crystal	space group	case	method	remark	result	expt.
HgZn7S6Te2	P3m1	+3% biaxial strain in the (0001) plane	TPSSh	-	calculated smallest direct gap 0.954 eV	-
Bi$_{2}$Ti$_{4}$Sb$_{5}$As	Amm2, No. 38	under biaxial strain of +2.4% in the (010) plane, other dimensions fixed	PET-OMat-S (machine-learned potential)	-	energy relative to the unstrained cell 15.78 meV/atom; mean in-plane stress, positive in tension 4.411 GPa	-
AlAgZr$_{2}$	I4/mmm, No. 139	in the Zr$_{2}$ZnAl lattice	SCAN	-	density of states within about 0.2 eV of the Fermi level 0.789 states/eV per atom; mean Fermi velocity 4.302 10⁵ m/s	-
Au2Ge2BiSb	Pm	-	HSEsol	doubtful: it relaxed to a cell whose proportions differ from the given one's by over 8%	lowest optical phonon at the zone centre (negative if imaginary) 41.31 cm⁻¹	-
Ta$_{2}$TiSi$_{6}$	C222, No. 21	-	r²SCAN	-	resistivity at 300 K 14.2 μΩ cm	-
Ta3W2	R-3m	-	EAM (force field)	without LO-TO splitting	highest zone-center phonon 179 cm-1	-
Be$_{2}$MgN$_{2}$	P$\bar{3}$m1, No. 164	-	HSE	-	calculated band gap 5.43 eV	-
Sc$_{5}$C	R$\bar{3}$m, No. 166	-	HSE	-	density of states within about 0.2 eV of the Fermi level 1.019 states/eV per atom	-
Al$_{2}$K$_{2}$P$_{2}$S	C2/m, No. 12	-	GGA-PBEsol	-	bulk modulus 36 GPa	-
AgCoBa$_{2}$C	P4/mmm, No. 123	external pressure of 3 GPa	GGA-PBEsol	without LO-TO splitting	highest zone-center phonon 731 cm-1	-
ZrBa$_{6}$Se$_{2}$S$_{6}$	Fm$\bar{3}$m, No. 225	-	GGA-PBEsol	doubtful	hole mass (harmonic mean over directions) 0.773 m_e	-
In$_{2}$Zn$_{3}$O$_{6}$	R3m, No. 160	biaxially strained by +3% in the (0001) plane	r²SCAN	-	calculated smallest direct gap 1.048 eV	unstrained In2Zn3O6 (lamellar, wurtzite-type ZnO slabs interspersed with InO3 lamella, R-3m): band gap 2.6 eV